orthorhombic ordered Sr2Sn0.5Si0.5O4 (F222, No. 22) by GGA-PBEsol → shear modulus (Hill average) 28.74 GPa, Young's modulus (Hill average) 77.21 GPa, highest zone-centre vibration of the computed cell 847.5 cm⁻¹, energy of mixing from Sr2SiO4 and Sr2SnO4 in the Fddd structure 22.40 meV/atom, Poisson's ratio (Hill average) 0.344, longitudinal speed of sound in a polycrystal 5.145 km/s
Y2Zn2Al (P4/mbm) by HSE → density of states within about 0.2 eV of the Fermi level 0.625 states/eV per atom
trigonal ordered Ta0.5Nb1.5IrAl3 (P3m1, No. 156) by r²SCAN → energy of formation -0.70 eV per atom
(110)-oriented cubic AgAuMgTi surface (F-43m, No. 216), 9.1 Å film by r²SCAN → mean distance to the nearest neighbour 2.733 Å, distance between the film's outermost nuclei 7.090 Å, shortest distance between two atoms 2.677 Å
orthorhombic ordered Ta0.5Nb0.5W7 (Cmmm, No. 65) by r2SCAN+SOC → density of states within about 0.4 eV of the Fermi level 0.354 states/eV per atom
Zr5Ru4Cu (P4/mmm) by MACE-MPA-0 (machine-learned potential) → energy of formation -0.53 eV per atom
(10-10)-oriented 2H delafossite silver aluminium oxide surface, 12.5 Å film by HSE → ionization potential 5.87 eV
tetragonal Ca3Cu2 (P4/mbm, No. 127), Na dopant on a Ca site (6-fold site), 1 in 18 by r²SCAN → substitution energy 0.71 eV
tetragonal Se2Ti3 (I4/mmm, No. 139), Cl dopant on a Se site, 1 in 10 by r2SCAN+D3(BJ) → density of states within about 0.4 eV of the Fermi level 0.534 states/eV per atom
hexagonal AsCsZn (P63/mmc, No. 194) by HSE → calculated widest gap near the Fermi level 1.074 eV, calculated gap between filled and empty levels 1.074 eV
monoclinic LaTaO4 (P21/c) by PBE0 → calculated widest gap near the Fermi level 5.779 eV, calculated gap between filled and empty levels 5.779 eV
NbW3Se7Te (P3m1) by GFN1-xTB (tight binding) → density of states within about 0.4 eV of the Fermi level 0.359 states/eV per atom
(001)-oriented monoclinic F4MgMn surface (C2/c, No. 15), 5.5 Å film by GGA-PBEsol → net moment 0.83 μB per atom
trigonal CdPb2STe2 (P-3m1, No. 164) by GGA-PBEsol (remark: doubtful: the gap is so narrow that the bands may be inverted) → mean electron mass 0.19 electron masses
trigonal AgAu2CoIn (P3m1, No. 156) by r²SCAN → net moment 0.40 μB per atom
chi-Co3W, Ag dopant on a W site, 1 in 6 by GGA-PBEsol → density of states within about 0.4 eV of the Fermi level 1.053 states/eV per atom, spin polarisation near the Fermi level -20.95 %, net spin moment of the cell 10.09 μB, largest spin moment on one atom 0.833 μB